First-principles data

crystal; case; theory; remark; result
ZnO(0001) (wurtzite, hydroxylated, 5.6 bridging OH/nm²); "Cl atom (bonded to 2 Zn of the surface; accepting an H bond from O) of reacted HCl (split into Cl (on Zn) and H (on O)), coverage 0.92 per nm²"; r²SCAN ΔSCF on r²SCAN+rVV10 geometries; "not checked against measurements; the slab has an unscreened polarization field; other products may be lower"; "Cl 2p3/2 core-electron binding energy shift (ΔCEBE) relative to Cl bound to H in an isolated HCl molecule -5.50 eV; initial-state term of ΔE_B(Cl 2p3/2) relative to Cl attached to H in HCl gas -2.58 eV; final-state effect on the Cl 2p3/2 core-electron binding energy shift from Cl bonded to H in gaseous HCl -2.92 eV"
bare Ir(111); Cl atom (bonded to Ta) of intact adsorbed TaCl5, coverage 0.98 per nm²; PBEsol ΔSCF on r²SCAN+rVV10 geometries; "not checked against measurements; a charge-transfer final state, so the main line may lie higher"; ΔE_B(Cl 2p3/2) + Φ(adsorbate-free surface), relative to the average over 5 Cl bonded to Ta in gaseous TaCl5 -2.32 eV
bare β-Ga2O3(010); "Cl atom (in Cl3Ti; bonded to Ti, and to Ga of the surface; one of 2 alike) of the adsorbed product of the step TiCl4 → TiCl3* + Cl*, coverage 0.73 per nm²"; r²SCAN ΔSCF on r²SCAN+rVV10 geometries; "not checked against measurements; the surface is metastable, as it has a lower form; the product may have lower forms"; "Cl 2p3/2 core-electron binding energy shift (ΔCEBE) relative to Cl bound to Ti in an isolated TiCl4 molecule -0.85 eV; initial-state term of ΔE_B(Cl 2p3/2) relative to Cl attached to Ti in TiCl4 gas 0.17 eV; final-state effect on the Cl 2p3/2 core-electron binding energy shift from Cl bonded to Ti in gaseous TiCl4 -1.02 eV"
clean amorphous Al2O3 surface; "Cl atom (bonded to Al, and to Al of the surface; Cl-Al 2.28 Å, Cl-surface Al 2.29 Å) of intact adsorbed AlCl3, coverage 0.90 per nm²"; PBEsol ΔSCF on r²SCAN+rVV10 geometries; "not checked against measurements; one small patch, and a learned potential made the glass; partly dissociated, with a bond stretched by over 18%; a bond of the surface opens"; Cl 2p3/2 core-electron binding energy shift (ΔCEBE) relative to Cl bound to Al in an isolated AlCl3 molecule -0.53 eV
bare Cu(111) slab; "Cl atom (bonded to P; one of 3 alike) of intact adsorbed POCl3, coverage 1.14 per nm²"; RPBE ΔSCF on r²SCAN+rVV10 geometries; "not checked against measurements; at best metastable, as a reacted form is lower"; Cl 2p3/2 binding energy shift relative to Cl bonded to P in gas-phase POCl3 (work function of the adsorbate-free surface added) -2.14 eV
Si(100)-2×1 surface saturated with H–Si–Si–NH2 dimers, all oriented the same way within a row; "Cl atom (bonded to Si; Cl-Si 2.11 Å; one of 3 alike) of intact adsorbed SiCl4, coverage 0.85 per nm²"; PBEsol ΔSCF on r²SCAN+rVV10 geometries; not checked against measurements; Cl 2p3/2 core-electron binding energy shift (ΔCEBE) relative to Cl bound to Si in an isolated SiCl4 molecule -3.10 eV
clean p(2×2)-reconstructed Si0.5Ge0.5(100) surface with asymmetric dimers; "Cl atom (bonded to Si of the surface; one of 2 alike) of reacted Cl2 (split into 2 × Cl (on Si)), coverage 0.82 per nm²"; HSE06 ΔSCF on r²SCAN+rVV10 geometries; "not checked against measurements; one random arrangement of the alloy; other products may be lower"; chemical shift ΔE_b of the chlorine 2p3/2 binding energy relative to chlorine bonded to chlorine in Cl2 vapour -4.36 eV
clean InP(110) surface; "Cl atom (in Cl3Si; bonded to Si; Cl-Si 2.03 Å; one of 4 alike) of the adsorbed product of the step Si2Cl6 → SiCl3* + SiCl3* (SiCl3 = trichlorosilyl), coverage 0.68 per nm²"; r²SCAN ΔSCF on r²SCAN+rVV10 geometries; "not checked against measurements; the product may have lower forms"; "Cl 2p3/2 core-electron binding energy shift (ΔCEBE) relative to Cl bound to Si in an isolated Si2Cl6 molecule -1.35 eV; initial-state term of ΔE_B(Cl 2p3/2) relative to Cl attached to Si in Si2Cl6 gas 0.07 eV; final-state effect on the Cl 2p3/2 core-electron binding energy shift from Cl bonded to Si in gaseous Si2Cl6 -1.42 eV"
hydroxylated (-111) face of monoclinic-phase ZrO2 bearing 4.5 bridging OH groups per square nanometer; Cl atom (bonded to Al, and to Zr of the surface) of intact adsorbed AlCl3, coverage 0.75 per nm²; PBEsol ΔSCF on r²SCAN+rVV10 geometries; "not checked against measurements; a bond of the surface opens"; Cl 2p3/2 core-electron binding energy shift (ΔCEBE) relative to Cl bound to Al in an isolated AlCl3 molecule -2.90 eV
bare Ge(100), with buckled dimers (p(2×2)); "Cl atom (in Cl3Zr; bonded to Zr, and to Ge of the surface) of the adsorbed product of the step ZrCl4 → ZrCl3* + Cl*, coverage 0.78 per nm²"; HSE06 ΔSCF on r²SCAN+rVV10 geometries; "not checked against measurements; the product may have lower forms"; Cl 2p3/2 core-electron binding energy shift (ΔCEBE) relative to Cl bound to Zr in an isolated ZrCl4 molecule -2.64 eV
bare, unpassivated (001) surface of the C54 polymorph of TiSi2; Cl atom (bonded to Mo) of intact adsorbed MoOCl4, coverage 0.64 per nm²; PBEsol ΔSCF on r²SCAN+rVV10 geometries; "not checked against measurements; the thin slab distorts; the surface is metastable, as it has a lower form; partly dissociated, with a bond stretched by over 18%; at best metastable, as a reacted form is lower; a charge-transfer final state, so the main line may lie higher"; Cl 2p3/2 binding energy shift relative to Cl bonded to Mo in gas-phase MoOCl4 (work function of the adsorbate-free surface added) -4.79 eV
bare Co(0001); Cl atom (bonded to 3 Co of the surface) of reacted WOCl4 (split into Cl3OW (on Co) and Cl (on Co)), coverage 1.19 per nm²; r²SCAN ΔSCF on r²SCAN+rVV10 geometries; "not checked against measurements; other products may be lower"; "Cl 2p3/2 binding energy shift relative to Cl bonded to W in gas-phase WOCl4 (work function of the adsorbate-free surface added) -2.41 eV; Cl 2p3/2 BE shift, initial-state part (adsorbate-free surface WF added, reference: Cl bonded to W in gas-phase WOCl4) 0.17 eV; Cl 2p3/2 BE shift due to final-state effects, referenced to Cl bound to W in WOCl4 vapor (WF of the adsorbate-free surface added to the BE) -2.58 eV"
(0001) surface of β-Si3N4 with NH2 and NH coverages of 6.0 and 6.0 nm⁻²; "Cl atom (in Cl5H5HfN3Si2; bonded to Si; Cl-Si 2.04 Å; one of 4 alike) of the adsorbed product of the step Hf-N-H* + Si2Cl6 → Hf-N-Si(SiCl3)Cl2* + HCl (earlier: HfCl4 binds at N-H and loses Cl as HCl, then NH3 replaces the grafted group's Cl with NH2, releasing HCl (three times); SiCl3 = trichlorosilyl), coverage 0.67 per nm²"; HSE06 ΔSCF on r²SCAN+rVV10 geometries; "not checked against measurements; the product may have lower forms"; Cl 2p3/2 core-electron binding energy shift (ΔCEBE) relative to Cl bound to Si in an isolated Si2Cl6 molecule -3.11 eV
bare W(110); "Cl atom (bonded to Ta, and to 2 W of the surface; one of 2 alike) of intact adsorbed TaCl5, coverage 0.88 per nm²"; PBEsol ΔSCF on r²SCAN+rVV10 geometries; "not checked against measurements; partly dissociated, with a bond stretched by over 18%; at best metastable, as a reacted form is lower"; ΔE_B(Cl 2p3/2) + Φ(adsorbate-free surface), relative to the average over 5 Cl bonded to Ta in gaseous TaCl5 -1.80 eV
TiN(111) with NH adsorbed at 100% of the lattice positions that the next N atoms would occupy; "Cl atom (bonded to Al; accepting 2 H bonds from N) of intact adsorbed AlMe2Cl, coverage 1.08 per nm²"; RPBE ΔSCF on r²SCAN+rVV10 geometries; "not checked against measurements; an idealized termination; a bond of the surface opens; the hole is probably overscreened in this small cell"; core-level Cl 2p3/2 binding-energy shift (relative to Cl bonded to Al in gaseous AlMe2Cl, after adding the adsorbate-free surface's work function) -4.11 eV
bare Mo(110); "Cl atom (in Cl2W; bonded to W) of reacted WCl6 (split into Cl2W (on Mo) and 4 × Cl (on Mo)), coverage 0.89 per nm²"; r²SCAN ΔSCF on r²SCAN+rVV10 geometries; "not checked against measurements; other products may be lower"; "Cl 2p3/2 binding energy shift relative to Cl bonded to W in gas-phase WCl6 (work function of the adsorbate-free surface added) -2.63 eV; Cl 2p3/2 BE shift, initial-state part (adsorbate-free surface WF added, reference: Cl bonded to W in gas-phase WCl6) -0.87 eV; Cl 2p3/2 BE shift due to final-state effects, referenced to Cl bound to W in WCl6 vapor (WF of the adsorbate-free surface added to the BE) -1.76 eV"
O-precovered Ru(0001) (0.25 ML, hcp sites, 2×2); "Cl atom (in Cl3Si; bonded to Si; Cl-Si 2.02 Å) of the adsorbed product of the step Si2Cl6 → SiCl3* + SiCl3* (SiCl3 = trichlorosilyl), coverage 0.99 per nm²"; PBEsol ΔSCF on r²SCAN+rVV10 geometries; "not checked against measurements; the product may have lower forms"; Cl 2p3/2 binding energy shift relative to Cl bonded to Si in gas-phase Si2Cl6 (work function of the adsorbate-free surface added) -1.03 eV
F-terminated amorphous SiO2 (4.1 F nm⁻²); "Cl atom (bonded to Al; one of 3 alike) of intact adsorbed AlCl3, coverage 0.69 per nm²"; r²SCAN ΔSCF on r²SCAN+rVV10 geometries; "not checked against measurements; one small patch, and a learned potential made the glass; the surface is metastable, as it has a lower form"; "Cl 2p3/2 core-electron binding energy shift (ΔCEBE) relative to Cl bound to Al in an isolated AlCl3 molecule -1.66 eV; initial-state term of ΔE_B(Cl 2p3/2) relative to Cl attached to Al in AlCl3 gas -0.94 eV; final-state effect on the Cl 2p3/2 core-electron binding energy shift from Cl bonded to Al in gaseous AlCl3 -0.72 eV"
hydroxylated bixbyite In2O3(111) surface with 3.4 bridging OH groups per nm²; "Cl atom (in Cl3Hf; bonded to Hf; accepting an H bond from O; one of 2 alike) of reacted HfCl4 (split into Cl3Hf (on In and O) and Cl (on In)), coverage 0.56 per nm²"; r²SCAN ΔSCF on r²SCAN+rVV10 geometries; "not checked against measurements; other products may be lower"; "Cl 2p3/2 core-electron binding energy shift (ΔCEBE) relative to Cl bound to Hf in an isolated HfCl4 molecule -3.44 eV; initial-state term of ΔE_B(Cl 2p3/2) relative to Cl attached to Hf in HfCl4 gas -2.26 eV; final-state effect on the Cl 2p3/2 core-electron binding energy shift from Cl bonded to Hf in gaseous HfCl4 -1.18 eV"
clean AlN(10-10) surface; Cl atom (bonded to Al of the surface) of reacted SiHCl3 (split into Cl2HSi (on Al and N) and Cl (on Al)), coverage 1.08 per nm²; r²SCAN ΔSCF on r²SCAN+rVV10 geometries; "not checked against measurements; other products may be lower"; "Cl 2p3/2 core-electron binding energy shift (ΔCEBE) relative to Cl bound to Si in an isolated SiHCl3 molecule -2.75 eV; initial-state term of ΔE_B(Cl 2p3/2) relative to Cl attached to Si in SiHCl3 gas -1.24 eV; final-state effect on the Cl 2p3/2 core-electron binding energy shift from Cl bonded to Si in gaseous SiHCl3 -1.51 eV"